First-principles data

With r2SCAN, we obtain for ScPd2Pb (Fm-3m) a states at Fermi level with spin-orbit coupling of 0.44 per eV per atom.
With r2SCAN, we obtain for YAu2In2 (Pmmn) a states at Fermi level with spin-orbit coupling of 0.25 per eV per atom.
With r2SCAN, we obtain for hexagonal Sn3Ti2Zr3 (P63/mcm) a states at Fermi level with spin-orbit coupling of 0.54 per eV per atom.
With r2SCAN, we obtain for orthorhombic Pt2Ni (Pnma) a states at Fermi level with spin-orbit coupling of 0.96 per eV per atom and a cohesive energy with spin-orbit coupling of 5.04 eV/atom.